DFT results

* Li2SrSb2 in I4/mmm: PBE net spin moment 0.00 μ_B/atom
* V$_2$AlS$_4$ in I4$_1$md, No. 109: r2SCAN net spin moment 0.00 μ_B/atom
* Li$_5$O$_2$F in P3m1, No. 156: r2SCAN net spin moment 0.00 μ_B/atom
* HgCl in P62: r²SCAN+rVV10 net spin moment 0.00 μ_B/atom
* Tl3CuTe2 in Pmn21: r²SCAN+rVV10 net spin moment 0.00 μ_B/atom
* rhombohedral cadmium metastannate: r2SCAN net spin moment 0.00 μ_B/atom
* PbSe (lead selenide) in R$\bar{3}$c, No. 167: PBE net spin moment 0.00 μ_B/atom
* Sr$_2$C$_4$O$_4$N$_4$ in P1, No. 1: r2SCAN net spin moment 0.00 μ_B/atom